First-principles data

Task: estimate the RPBE on rescaled r2SCAN geometries result for the V_Ti–F complex in TiC (Fm-3m, cubic) (remark: not checked against measurements; the lone vacancy reconstructs, with host C displaced off the lattice sites).
Answer: base-10 logarithm of the number of vacancies per host atom needed to bind half of the fluorine atoms at 100 °C -44.3, base-10 logarithm of the number of vacancies per host atom needed to bind half of the fluorine atoms at 400 °C -24.4 and base-10 logarithm of the number of vacancies per host atom needed to bind half of the fluorine atoms at 800 °C -15.2